gaseous CF3CH2I, name: 1,1,1-trifluoro-2-iodoethane; B2GP-PLYP-D3(BJ)//ωB97X-D3(BJ) (remark: not checked against measurements); AEA 1.08 eV; vertical electron detachment energy of the anion 2.86 eV
gaseous SiH2(PMe3), name: dihydrido(trimethylphosphine)silicon; r²SCAN-D4//ωB97X-D3(BJ) (remark: not checked against measurements; the ion is at best metastable; a dipole-bound anion wouldn't show in this basis); adiabatic electron affinity (anion is a weakly bound complex of fragments) -0.31 eV
gaseous 1,3,5-C6H3F3, name: 1,3,5-trifluorobenzene; ωB97M-V//ωB97X-D3(BJ) (remark: the ion is at best metastable); AEA -0.59 eV
gaseous ZnEt(iPr), name: ethyl(isopropyl)zinc; B2GP-PLYP-D3(BJ)//ωB97X-D3(BJ) (remark: not checked against measurements; more diffuse functions might bind the anion more; the ion is at best metastable); AEA -0.42 eV; vertical electron detachment energy of the anion 0.11 eV
gaseous CH3C(CH2)C(CH)CH3; ωB97M-V//ωB97X-D3(BJ) (remark: not checked against measurements); AEA 1.10 eV
gaseous Ni(PF3)2, name: bis(trifluorophosphine)nickel; B2GP-PLYP-D3(BJ)//ωB97X-D3(BJ) (remark: not checked against measurements; the double hybrid and the other functionals disagree; spin-contaminated); AEA -0.36 eV; vertical electron detachment energy of the anion -0.09 eV
gaseous Ir(C2H4), name: (ethylene)iridium; B2GP-PLYP-D3(BJ)//ωB97X-D3(BJ) (remark: not checked against measurements; a ground state's spin is unsure); AEA 0.45 eV; vertical electron detachment energy of the anion 0.45 eV
gaseous C6F14, name: perfluorohexane; B2GP-PLYP-D3(BJ)//ωB97X-D3(BJ) (remark: not checked against measurements); adiabatic electron affinity EA_ad (pronounced bond stretching in the anion) 0.11 eV; anion VDE (highly stretched anion) 3.12 eV